Calculated properties

| crystal | symmetry | system | functional | remark | result |
|---|---|---|---|---|---|
| TiAu4 | I4/m | (101) surface, ending in half a plane of Ti over Au | r2SCAN | - | surface energy 1.49 J/m² |
| AlGaV4N2 | P-6m2, #187 | (10-10) face, terminated by Al (out of V2Al), with 2 V (out of V2Ga) and 2 N beneath and, on the other side, terminated by Ga (out of V2Ga), with 2 V (out of V2Al) and 2 N beneath | r2SCAN | - | mean surface energy 1.73 J/m²; mean tensile surface stress averaged over directions 1.8 N/m |
| HgC4N3H5Cl2 | P21/m, #11 | (011) face, terminated by H (out of NH2), with H (out of HCl2), 2 C (out of C3N), CNH (out of HgC2N2H2), CN (out of C3N), Cl (out of HCl2), NH (out of NH2) and H beneath, from the bulk band edges | r2SCAN+rVV10 | - | ionization potential 5.57 eV |
| 4H-silicon carbide | - | Cl_C-P_C associate | r2SCAN | - | binding energy (positive if they attract) (Cl_C(+2) + P_C(+1) → Cl_C–P_C(+3)) -0.82 eV; binding energy (positive if they attract) (Cl_C(+1) + P_C(+1) → Cl_C–P_C(+2)) -0.34 eV; binding energy (positive if they attract) (Cl_C(0) + P_C(+1) → Cl_C–P_C(+1)) -0.19 eV; binding energy (positive if they attract) (Cl_C(-1) + P_C(+1) → Cl_C–P_C(0)) 0.13 eV |
| ZnInGaO4 (indium gallium zinc oxide) | R3m, #160 | Sr_In, growth conditions most conducive to defect formation | r2SCAN with HSE06 band edges | further charges may be stable | formation energy with Fermi level in mid gap 1.92 eV |
| AgIn2PSe2 | I-4m2 | O on P's site | r2SCAN+rVV10 with HSE06 band edges | further charges may be stable | unpaired electrons (charge 0) 1 |
| tetragonal pentamolybdenum trisilicide | - | (110) face, terminated by 2 Si, with 2 Mo beneath | r2SCAN | - | work function 4.83 eV |
| W0.75V0.25S2 | R3m, #160 | random substitutional alloy | r2SCAN+rVV10 | - | mixing energy 12.1 meV/atom; interaction parameter 0.194 eV per shared site; density 6.69 g/cm³; volume above Vegard's law -1.3 % |
| Bi2OS2 | P4/nmm, #129 | - | r2SCAN+rVV10 | - | calculated layer band gap 1.14 eV; calculated layer band gap with spin-orbit coupling 0.47 eV |
| Ag2VO8P2 | P21/c, #14 | (010) face, O-terminated, with Ag beneath | r2SCAN+U | - | moment within spheres of topmost atoms (V) 0.76 μB |
| monoclinic hafnium oxide | P21/c, #14 | Al_Hf-F_i associate | r2SCAN | Al_Hf–F_i(0) can rearrange into a lower defect; Al_Hf–F_i can rearrange into a lower defect; the host may rearrange around F_i(0); F_i can rearrange into a lower defect | binding energy (positive if they attract) (Al_Hf(0) + F_i(0) → Al_Hf–F_i(0)) 1.72 eV |
| AlYBa2Se5 | P-1, #2 | K_Ba, Wyckoff 2i, x = 0.13, y = 0.48, z = 0.29, growth conditions giving the defect its lowest formation energy | r2SCAN+rVV10 with HSE06 band edges | further charges may be stable | formation energy with Fermi level in mid gap 0.11 eV |